First-principles data

| Crystal | Space group | Case | Theory | Result |
|---|---|---|---|---|
| tetragonal Mg-Sc-Ru-Al compound MgSc2Ru4Al | P4/mmm | Ge-on-Al substitution, 1 in 4 | DFT-r2SCAN | DOS near E_F (about ±0.4 eV) 0.938 states/eV per atom |
| cubic lithium lutetium platinum germanide (LiLuPtGe) | F-43m | - | ωB97X | calculated VBM–CBM gap 4.64 eV |
| monoclinic gold silver telluride (Au2AgTe4) | C2/c | neutral Ag monovacancy, 28-atom cell | DFT-r2SCAN | DOS near E_F (about ±0.4 eV) 0.441 states/eV per atom |
| tetragonal ordered Hf0.5Ti1.5Cu (110) surface | P4mm | 8.4 Å film | r2SCAN+SOC | DOS near E_F (about ±0.2 eV) 1.218 states/eV per atom |
| TaCu2Zn3 | P4/mmm | - | DFT-r2SCAN | DOS near E_F (about ±0.2 eV) 0.341 states/eV per atom |
| monoclinic Nb-Mo compound NbMo5 | C2/m | - | r2SCAN+SOC | DOS near E_F (about ±0.2 eV) 0.494 states/eV per atom |
| hexagonal Ag-In-Ga compound Ag3InGa3 | P6_3/mmc | - | DFT-PBEsol | DOS near E_F (about ±0.4 eV) 0.406 states/eV per atom |
| tetragonal Mg-Y-Sn compound MgYSn2 | P4/mmm | Li-on-Mg substitution, 1 in 8 | DFT-r2SCAN | DOS near E_F (about ±0.4 eV) 0.449 states/eV per atom |